Computed values

With r2SCAN+U, we obtain for Mo2O4(PO4) in P212121 a field gradient Vzz (P) of 0.61 ×10²¹ V/m² and a field gradient's asymmetry (P) of 0.81.

With r2SCAN, we obtain for MgPd2In6 in No. 12 an interband ε2 (0.5 eV) of 72, an interband ε2 (0.75 eV) of 70, an interband ε2 (1 eV) of 49, an interband ε2 (1.25 eV) of 41, an interband ε2 (1.5 eV) of 39 and an interband ε2 (2 eV) of 23.

With r2SCAN, we obtain for NbW14Mo in Cmmm a states at the Fermi level of 0.34 per eV per atom.

Calculations on C12H6N2S4 in P21/c with r2SCAN+rVV10 yield an energy above hull of 269 meV/atom, a cohesive energy of 5.22 eV/atom and a density of 1.71 g/cm³.